DFT results

amorphous In-Zn-O with In:Zn = 2:1, O atom (bonded to 1 In and 3 Zn; 3.61 Å from the defect) at interstitial H (charge +1; as a hydroxyl; nearest metals In at 2.6 Å, In at 2.7 Å, In at 2.7 Å, Zn at 2.8 Å and In at 2.9 Å); DFT-r2SCAN (remark: not checked against measurements; a learned potential made the glass; includes a lasting rearrangement of the glass; without the cell's charged background, about 0.2 eV higher per unit of positive charge; with the core hole its sign may differ); O 1s binding energy shift without final-state effects, relative to the O average in the defect-free film: 0.68 eV; O 1s binding energy shift without final-state effects, relative to the same atom in the absence of the defect: 0.17 eV
amorphous In-Ga-O with In:Ga = 1:1, O atom (bonded to 3 In; 3.25 Å from the defect) at interstitial H (charge -1; as H on metal; nearest metals Ga at 1.8 Å, In at 2.1 Å, In at 2.3 Å, In at 3.0 Å and Ga at 3.3 Å); DFT-r2SCAN (remark: not checked against measurements; a learned potential made the glass; usually not the lowest form at this charge; without the cell's charged background, about 0.2 eV higher per unit of positive charge; with the core hole its sign may differ); O 1s binding energy shift without final-state effects, relative to the O average in the defect-free film: -0.48 eV; O 1s binding energy shift without final-state effects, relative to the same atom in the absence of the defect: -0.18 eV
amorphous In-Ga-Zn-O (In:Ga:Zn = 2:3:1), O atom (bonded to 1 In, 1 Ga and 1 Zn; 3.02 Å from the defect) at an O vacancy (charge +2; the missing O was bonded to 2 In, 1 Ga and 1 Zn; nearest metals In at 2.3 Å, Zn at 2.3 Å, In at 2.9 Å, Ga at 2.9 Å and Ga at 3.4 Å); DFT-r2SCAN (remark: not checked against measurements; a learned potential made the glass; without the cell's charged background, about 0.2 eV higher per unit of positive charge; with the core hole its sign may differ); O 1s binding energy shift without final-state effects, relative to the O average in the defect-free film: -0.92 eV; O 1s binding energy shift without final-state effects, relative to the same atom in the absence of the defect: 0.08 eV
amorphous Ga-Zn-O with Ga:Zn = 5:1, O atom (bonded to 2 Ga and 1 Zn; 3.21 Å from the defect) at an O vacancy (charge 0; the missing O was bonded to 3 Ga; nearest metals Ga at 1.3 Å, Ga at 1.4 Å, Ga at 3.0 Å, Ga at 3.2 Å and Ga at 3.5 Å); DFT-r2SCAN (remark: not checked against measurements; a learned potential made the glass; includes a lasting rearrangement of the glass; with the core hole its sign may differ); O 1s binding energy shift without final-state effects, relative to the O average in the defect-free film: -0.05 eV; O 1s binding energy shift without final-state effects, relative to the same atom in the absence of the defect: 0.25 eV
amorphous Ga2O3, O atom (bonded to 3 Ga; 3.23 Å from the defect) at an O vacancy holding one H (charge -1; as H on metal; the missing O was bonded to 3 Ga; nearest metals Ga at 1.4 Å, Ga at 1.5 Å, Ga at 2.6 Å, Ga at 2.8 Å and Ga at 3.4 Å); DFT-r2SCAN (remark: not checked against measurements; a learned potential made the glass; the structure isn't a minimum in HSE06; metals trap two of the electrons; without the cell's charged background, about 0.2 eV higher per unit of positive charge; with the core hole its sign may differ); O 1s binding energy shift without final-state effects, relative to the O average in the defect-free film: -0.30 eV; O 1s binding energy shift without final-state effects, relative to the same atom in the absence of the defect: -0.43 eV
amorphous In-Ga-Zn-O (In:Ga:Zn = 3:2:1), O atom (bonded to 3 In and 1 Zn; 3.68 Å from the defect) at interstitial H (charge +1; as a hydroxyl; nearest metals Zn at 2.3 Å, In at 2.4 Å, In at 2.6 Å, In at 2.7 Å and In at 3.5 Å); DFT-r2SCAN (remark: not checked against measurements; a learned potential made the glass; without the cell's charged background, about 0.2 eV higher per unit of positive charge; with the core hole its sign may differ); O 1s binding energy shift without final-state effects, relative to the O average in the defect-free film: -0.07 eV; O 1s binding energy shift without final-state effects, relative to the same atom in the absence of the defect: 0.18 eV
a-InGaZnO₄ (low density, 5.53 g/cc), O atom (bonded to 1 In and 2 Ga; 3.85 Å from the defect) at two interstitial H from a split H2 (charge 0; as one H on metal and a hydroxyl; the metals nearest to either H are Zn at 1.7 Å, Zn at 1.7 Å, Zn at 2.3 Å, Ga at 2.4 Å and Ga at 2.6 Å); DFT-r2SCAN (remark: not checked against measurements; a learned potential made the glass; with the core hole its sign may differ); O 1s binding energy shift without final-state effects, relative to the O average in the defect-free film: 0.31 eV; O 1s binding energy shift without final-state effects, relative to the same atom in the absence of the defect: 0.07 eV
amorphous In-Ga-Zn oxide (In:Ga:Zn = 5:1:6), O atom (bonded to 1 In and 2 Ga; 2.87 Å from the defect) at an O vacancy holding one H (charge +1; as H on metal; the missing O was bonded to 2 In and 2 Zn; nearest metals Zn at 2.0 Å, In at 2.1 Å, In at 2.1 Å, Ga at 3.7 Å and Ga at 3.7 Å); DFT-r2SCAN (remark: not checked against measurements; a learned potential made the glass; includes a lasting rearrangement of the glass; without the cell's charged background, about 0.2 eV higher per unit of positive charge; with the core hole its sign may differ); O 1s binding energy shift without final-state effects, relative to the O average in the defect-free film: 0.94 eV; O 1s binding energy shift without final-state effects, relative to the same atom in the absence of the defect: 0.06 eV
amorphous In-Zn-O with In:Zn = 1:1, O atom (bonded to 3 In and 1 Zn; 3.99 Å from the defect) at interstitial H (charge +1; as a hydroxyl; nearest metals In at 2.6 Å, Zn at 2.6 Å, In at 2.6 Å, In at 2.7 Å and In at 3.2 Å); DFT-r2SCAN (remark: not checked against measurements; a learned potential made the glass; without the cell's charged background, about 0.2 eV higher per unit of positive charge; with the core hole its sign may differ); O 1s binding energy shift without final-state effects, relative to the O average in the defect-free film: 0.13 eV; O 1s binding energy shift without final-state effects, relative to the same atom in the absence of the defect: -0.02 eV
amorphous In-Ga-Zn-O (In:Ga:Zn = 1:4:1), O atom (bonded to 3 Ga; 3.94 Å from the defect) at interstitial H (charge +1; as a hydroxyl; nearest metals Ga at 2.5 Å, Ga at 2.6 Å, Ga at 2.6 Å, Ga at 3.1 Å and Ga at 3.2 Å); DFT-r2SCAN (remark: not checked against measurements; a learned potential made the glass; without the cell's charged background, about 0.2 eV higher per unit of positive charge; with the core hole its sign may differ); O 1s binding energy shift without final-state effects, relative to the O average in the defect-free film: 0.67 eV; O 1s binding energy shift without final-state effects, relative to the same atom in the absence of the defect: 0.11 eV